HSE06 run on K4Ca4As3P in I4mm finished: formation energy per atom = -0.92 eV/atom
LDA run on Cu2InAlTe4 in I-4, Hg(In), 1 in 5 (remark: doubtful: it includes the strain energy of another functional's geometry) finished: substitutional energy = 0.49 eV
r²SCAN run on C15 HfMo2, V(Mo)[0], 24-atom cell, Hf-rich finished: ΔEf = 3.32 eV
HSE06 run on HfPtPdCu in I-4m2, (1 0 0) face, 5.9 Å film finished: density of states within about 0.2 eV of the Fermi energy = 0.625 states/eV per atom
SG4 run on Cd4S3Te in R3m, (11-20) face, 6.3 Å film (remark: doubtful: it includes the strain energy of another functional's geometry) finished: surface energy = 0.31 J m-2
HSE06 run on YInSe3 in P2_1/m, (1 0 0) face, 7.0 Å film finished: EA = 3.43 eV
PBEsol run on YCu4As2 in P4_2/mnm, (1 0 0) face, 11.0 Å film finished: density of states within about 0.2 eV of the Fermi energy = 0.275 states/eV per atom
HSE06 run on SrLaPt2P2 in P6_3/mmc, O(i)[0], 36-atom cell finished: density of states within about 0.4 eV of the Fermi energy = 0.214 states/eV per atom
rVV10 run on Ge4S2SeTe in Cc, Bi substituting for Te, 1 in 4 finished: substitutional energy = 1.16 eV
HLE17 run on chalcopyrite-type CuPN2, Mo(P), 6.25% Mo (remark: doubtful: differences from other cells or methods may come from unequal k-meshes, smearings or other settings) finished: largest on-site spin moment = 0.975 μB
WC run on MgCd5HgTe7 in P1, As substituting for Te (site 5 of 7), 1 in 14 (remark: doubtful: it includes the strain energy of another functional's geometry) finished: substitutional energy = 1.35 eV
r2SCAN+SOC run on Hf3GaN2 in P63/mmc, S substituting for N, 1 in 16 (remark: doubtful: it includes the strain energy of another functional's geometry) finished: substitutional energy = 2.35 eV